Calculated properties

RuPd3Ge4 (space group Pm) (+2% biaxial strain in the (001) plane) was studied in TASK, where its DOS within ~0.2 eV of EF equals 0.356 states/eV per atom.

Zn2Rh3As (space group P-3m1) (in the unit cell of Rh3Zn2Sb) was studied in r2SCAN, where its DOS within ~0.2 eV of EF equals 0.392 states/eV per atom.

Pt2Pb5 (space group R-3m) (on the lattice of Pt2Sn5) was studied in r²SCAN+rVV10, where its DOS within ~0.2 eV of EF equals 0.397 states/eV per atom.

Ti2WZr2C5 (space group R3m) (uniaxial [0001] strain of +2%, laterally clamped) was studied in OFR2, where its DOS within ~0.2 eV of EF equals 0.231 states/eV per atom.

NiPt2CoMn2 (space group P4mm) was studied in PBEsol (remark: not the ground state), where its DOS within ~0.2 eV of EF equals 1.144 states/eV per atom, its spin polarisation of the electronic states near the Fermi level equals -45.59 %, its GH equals 79.83 GPa, its isotropic Young's modulus in the Voigt–Reuss–Hill (VRH) scheme equals 210.7 GPa, its elastic constant C11 equals 318.4 GPa and its elastic constant C12 equals 81.68 GPa.

Within vdW-DF-C09, Mo5NbTi4 (space group P4/mmm) is found to have a DOS within ~0.2 eV of EF of 1.486 states/eV per atom.

Within LDA+SOC, MgRuIn (space group Amm2) (-2.4% biaxial strain in the (001) plane) (remark: doubtful: the average over energy may be far from the value at the Fermi level itself, and can even change the other way) is found to have a DOS within ~0.2 eV of EF of 0.466 states/eV per atom.

MoTaSi2C4 (space group P3m1) (under 6 GPa pressure) was studied in WC, where its DOS within ~0.2 eV of EF equals 0.387 states/eV per atom.

NbMoS4 (space group R3m) (at 1.5 GPa) was studied in r²SCAN+D3(BJ) (remark: doubtful: the average over energy may be far from the value at the Fermi level itself, and can even change the other way), where its DOS within ~0.2 eV of EF equals 0.429 states/eV per atom.

Within r2SCAN, AuIrBa2 (space group R3m) (ε_biax = +2.4% in the (0001) plane) (remark: doubtful: the average over energy may be far from the value at the Fermi level itself, and can even change the other way) is found to have a DOS within ~0.2 eV of EF of 0.655 states/eV per atom.

MoV2Ge2 (space group P4/mbm) (ε_biax = -1% in the (110) plane) was studied in r2SCAN, where its DOS within ~0.2 eV of EF equals 0.800 states/eV per atom, its E_strain equals 2.968 meV atom⁻¹ and its average in-plane stress (tensile positive) equals -3.274 GPa.

Within r2SCAN, Ca3Ag2Ga (space group P4/mmm) is found to have a DOS within ~0.2 eV of EF of 0.569 states/eV per atom.

Within SOGGA, Cu4Pt5Mo (space group P4/mmm) is found to have a DOS within ~0.2 eV of EF of 0.807 states/eV per atom.

Nb3B4 (space group Immm) (ε_biax = +1.6% in the (010) plane) was studied in PBEsol, where its DOS within ~0.2 eV of EF equals 0.290 states/eV per atom, its E_strain equals 9.264 meV atom⁻¹ and its average in-plane stress (tensile positive) equals 9.050 GPa.

AcAuTeO6 (space group P312) was studied in r2SCAN (remark: doubtful: a missing or small moment may come from starting with too little spin, or none), where its DOS within ~0.2 eV of EF equals 0.865 states/eV per atom.

Within r2SCAN, NbTi2CrN4 (space group R3m) (in the unit cell of CrV2NbN4) is found to have a DOS within ~0.2 eV of EF of 0.381 states/eV per atom, a spin polarisation of the electronic states near the Fermi level of 3.92 % and a largest atomic spin magnetic moment of 2.610 μB.